Relaxed structures from a DFT study of the gas-phase oxygen transfer RhCl(PF3)2 + N2O → RhOCl(PF3)2 + N2

They can include metastable forms and fragments. Learned potentials proposed many of the starting structures.

A free molecule (1 Cl, 6 F, 1 O, 2 P and 1 Rh atoms, triplet), relaxed in ωB97X-D3(BJ):
11
pbc="F F F"
Rh 0.046 -0.196 -0.031
Cl -0.429 2.04 0.299
F -0.979 -1.146 -3.049
P -0.899 0.069 -2.091
F -0.251 1.112 -3.03
F -2.369 0.542 -2.127
F -0.045 0.248 3.222
P 0.915 -0.152 2.079
F 1.524 -1.446 2.673
F 2.075 0.837 2.337
O 0.412 -1.909 -0.282

A free molecule (1 Cl, 6 F, 1 O, 2 P and 1 Rh atoms, singlet), relaxed in ωB97X-D3(BJ):
11
pbc="F F F"
Rh 0.135 -0.13 0.037
Cl -1.53 1.397 -0.423
F 1.077 1.415 -2.697
P 0.676 0.019 -2.171
F 1.849 -0.828 -2.721
F -0.427 -0.352 -3.188
F -0.596 1.299 2.897
P -0.613 -0.074 2.188
F -2.083 -0.489 2.427
F 0.092 -0.942 3.259
O 1.421 -1.315 0.393

The reactants' complex (1 Cl, 6 F, 2 N, 1 O, 2 P and 1 Rh atoms, singlet), relaxed in ωB97X-D3(BJ):
13
pbc="F F F"
Rh 0.363 -0.111 -0.054
Cl 2.649 0.1 0.147
F 0.896 2.926 0.516
P 0.236 1.646 1.083
F 0.859 1.64 2.499
F -1.162 2.239 1.442
F -2.306 -1.498 -1.054
P -1.759 -0.286 -0.237
F -2.575 0.851 -0.923
F -2.643 -0.44 1.038
N 2.874 -2.711 -1.695
N 1.847 -2.356 -1.485
O 0.72 -2 -1.277
